First-principles data

| Compound | Space group | Case | Functional | Formation enthalpy [eV] |
|---|---|---|---|---|
| Pt3Si4Sr2Zn | P-4m2 | neutral vacancy on the Si sublattice, 2g site at (0, 0.5, 0.87), under Si-rich conditions | r2SCAN | 1.4 |